First-principles data

formula, system, functional, remark, result
the reaction CH3CH(CH3)NCHCH* → CH3C(CH3)NCHCH* + H* on Si-terminated NiSi2(111), -, harmonic transition-state theory on optB88-vdW//rev-vdW-DF2, the same calculation in rev-vdW-DF2 missed its lab check on barriers, "log10 k_fwd (s⁻¹) at 200 °C -1.1; log10 k_fwd (s⁻¹) at 300 °C 1.3; log10 k_fwd (s⁻¹) at 400 °C 2.9; log10 of the site-normalized backward rate constant in s⁻¹ at unit coverages, 300 °C 8.5"
amorphous In-Ga-Zn oxide (In:Ga:Zn = 4:2:3), "O atom (bonded to 1 In and 2 Zn; 3.48 Å from the defect) at an O vacancy (charge 0; the missing O was bonded to 3 In; nearest metals In at 1.6 Å, In at 2.0 Å, In at 2.2 Å, Ga at 3.0 Å and Zn at 3.2 Å)", HSE06 on r2SCAN geometries, such values missed their lab check; a learned potential made the glass, NQCC C_Q for ¹⁷O 4.73 MHz
pair of neutral Mo and Lu atoms in vacuum, "lowest-energy electronic solution found, head-on encounter, energy as E_CM", scalar-relativistic MP2, "not checked against measurements; less sure, as one determinant describes the pair poorly", r_min(E = 1 eV) 1.814 Å
clean AlAs(110), "band of the As-H stretch of AsH bonded to three Al (one mode per cell) at the reacting site after the step AsH2C(CH3)3(g) → AsHC(CH3)3* + H* (at two bonded surface atoms (bare Al and bare As)), computational cell 1.4 nm² in area", r2SCAN+rVV10, the product may have lower forms, harmonic wavenumber 2186 cm^-1; anharmonic wavenumber estimated from a Morse potential 2105 cm^-1; harmonic vibrational frequency upon H-to-D isotopic substitution 1556 cm^-1
"1L MoS₂, oxygen-for-sulfur substitution, 2.9 atoms/nm²", "periodic surface cell, 1.40 nm² in area", r2SCAN+rVV10, -, "mean net atomic charge (Bader) before modification, surface Mo that gains 1 added O neighbours 1.33 e; average Bader charge on surface Mo atoms with 1 added O, after surface modification 1.45 e; mean Mo–S back-bond length before modification, for back bonds that stay intact, surface Mo bonded to 1 of the added O 2.403 Å; mean d(Mo–S) of intact back bonds, post-modification, surface Mo with 1 added O 2.412 Å"
"O interstitial defect in amorphous InGaZnO₄, cooling rate = 3 K/ps", "per-site values, averaged", HSE06, "a learned potential made the glass; not checked against measurements, and a related check on crystals missed; the RPA puts such levels lower in energy", transition level ε(0/2−) measured down from the CBM 0.94 eV
amorphous-phase Al₂O₃, one N2 molecule, r2SCAN on r2SCAN+rVV10 geometries, "not checked against measurements; a learned potential made the glass; for the intact gas, which may also react with the glass; in some cells a lower path may be missing, or the gas is partly an ion, which semilocal DFT favours, or one of the path's saddles is unconfirmed, so the barrier may be too low, or the gas only turns or shifts at the saddle", "permeation energy barrier ΔE_perm (top of the easiest pathway through the glass, with the free gas as zero), median value for 5 cells 5.38 eV; median diffusion activation energy E_D (5 cells, maximum along the most favourable pathway through the glass, measured from the most stable site) 4.29 eV"
otherwise H-covered Si(110), "reaction SiH3Cl(g) → SiH2Cl* + H* (dissociative adsorption) at two bonded surface atoms (bare Si and bare Si), 1.25 nm² cell", transition-state theory on HSE06-D3(BJ)//r2SCAN+rVV10, r2SCAN+rVV10 missed its lab check on barriers, "decadic logarithm of the rate per available site in 1/s, from the gas phase over the barrier, at 1 Torr and 400 °C 3.6; decadic logarithm of the rate per available site in 1/s, from the gas phase over the barrier, at 1 Torr and 600 °C 3.1; decadic logarithm of the rate per available site in 1/s, from the gas phase over the barrier, at 1 Torr and 800 °C 2.9; decadic logarithm of the rate per available site in 1/s, from the gas phase over the barrier, at 1 Torr and 1000 °C 2.7; log10 k (s⁻¹) for barrier crossing from the adsorbed state, 400 °C 10.6; log10 k (s⁻¹) for barrier crossing from the adsorbed state, 600 °C 10.9"
gaseous AlH3(AsH3)⁺, "doublet, cation of: (arsine)trihydridoaluminium", ωB97X-D3(BJ), -, ZPE 1.172 eV; lowest harmonic frequency 73 cm^-1; highest harmonic frequency ω_max 2396 cm^-1
"Mo (110), bare", "reaction C4H9S* → C4H8 + SH* at a full inhibitor layer of butanethiol (bound by BuSH → C4H9S* + ½ H2; 5.9 per nm²), 1.54 nm² of surface per supercell", optB88-vdW//r2SCAN+rVV10, r2SCAN+rVV10 missed its lab check on layers' densities and losses, "ΔE_rxn to the adsorbed products 1.06 eV; energy change of reaction, with the gaseous product released from the surface 1.62 eV; by-product desorption energy 0.56 eV"
amorphous SiO₂ with 4.1 OH/nm², "reaction C4H10O3P* + H* → C4H10 + HO3P* at a full inhibitor layer of butylphosphonic acid (bound by BuPO3H2 + OH* → PC4H10O3* + H2O; 3.4 per nm²), 1.45 nm² of surface per supercell", transition-state theory on rev-vdW-DF2//r2SCAN+rVV10, r2SCAN+rVV10 missed its lab check on layers' densities and losses; one patch of a glass that a learned potential made; other bonds change too; the loss may only thin the layer; the slab has a lower form; with estimated vibrations, "log10(net TOF / s⁻¹) at 150 °C, without competing reactions -24.4; log10(net TOF / s⁻¹) at 250 °C, without competing reactions -17.3; log10(net TOF / s⁻¹) at 350 °C, without competing reactions -12.5; log10(net TOF / s⁻¹) at 450 °C, without competing reactions -9.0"
"NO/RuSi(110), CsCl-type, Ru/Si-terminated surface", slab area 0.97 × 10⁻¹⁴ cm² per cell, rev-vdW-DF2, -, "surface work function at 1.0 adsorbates/nm² 5.06 eV; mean net charge per adsorbate from Bader analysis, coverage 1.0 per nm² -0.27 e; surface work function at 4.1 adsorbates/nm² 5.05 eV; mean net charge per adsorbate from Bader analysis, coverage 4.1 per nm² -0.67 e; surface work function at 6.2 adsorbates/nm² 5.25 eV; mean net charge per adsorbate from Bader analysis, coverage 6.2 per nm² -0.79 e"